tetragonal Li2NaRbSe2 (P4mm, #99); PET-OMat-S (machine-learned potential); compression modulus 19 GPa
monoclinic KRbO2 (C2/c, #15); GGA-PBEsol; compression modulus 33 GPa
tetragonal AlCuNi2 (I4/mmm, #139); MACE-MPA-0 (machine-learned potential); compression modulus 164 GPa
TaMoSi2P2 (P4mm); PET-OMAD-S (machine-learned potential); compression modulus 185 GPa
rhombohedral Mg5S3SeTe (R3m, #160); MACE-MPA-0 (machine-learned potential); compression modulus 49 GPa
trigonal Sr2RaSe3 (P-3m1, #164); GGA-PBEsol; compression modulus 42 GPa
rhombohedral MoVF6 (R-3, #148); MACE-MPA-0 (machine-learned potential); compression modulus 44 GPa
orthorhombic IrSiGe (Pmn2_1, #31); GGA-PBEsol; compression modulus 166 GPa
hexagonal Ru6ZrSi4 (P-6m2, #187); MACE-MPA-0 (machine-learned potential); compression modulus 229 GPa
AsTeBr (P63mc); rev-vdW-DF2; compression modulus 27 GPa
TiPtGe (P63/mmc); GGA-PBEsol; compression modulus 183 GPa
monoclinic NbP2 (C2/m, #12); PET-OMAD-S (machine-learned potential); compression modulus 146 GPa